Calculated properties

[rev-vdW-DF2 with spin-orbit coupling] 6L WSe₂ with AbA-BcB-CaC-AbA-CaC-AbA stacking, site order: bottom to top, uppercase = anion (remark: not checked against measurements): wavefunction weight on layer 6 from the bottom at the valence band edge E_v = 6 %, vacuum-aligned CBM at fractional position 0.56 along Γ→K (top-side vacuum reference) = -4.200 eV, CBM weight on layer 1 from the bottom = 24 %, CBM weight on layer 2 from the bottom = 35 %, CBM weight on layer 3 from the bottom = 23 %, CBM weight on layer 4 from the bottom = 10 %
[r2SCAN+rVV10] a 6-layer stack of WS2 in AbA BcB AbA BcB CaC AbA stacking, sites lettered from the bottom, anions in capitals (remark: not checked against measurements): wavefunction weight on layer 6 from the bottom at the valence band edge E_v = 12 %, vacuum-aligned CBM at fractional position 0.53 along Γ→K (top-side vacuum reference) = -4.194 eV, CBM weight on layer 1 from the bottom = 10 %, CBM weight on layer 2 from the bottom = 22 %, CBM weight on layer 3 from the bottom = 38 %, CBM weight on layer 4 from the bottom = 22 %
[rev-vdW-DF2 with spin-orbit coupling] 6-layer MoS₂ in AbA CaC BcB CaC AbA BcB stacking, site order: bottom to top, uppercase = anion (remark: not checked against measurements): wavefunction weight on layer 6 from the bottom at the valence band edge E_v = 16 %, vacuum-aligned CBM at fractional position 0.56 along Γ→K (top-side vacuum reference) = -4.749 eV, CBM weight on layer 1 from the bottom = 5 %, CBM weight on layer 2 from the bottom = 21 %, CBM weight on layer 3 from the bottom = 42 %, CBM weight on layer 4 from the bottom = 24 %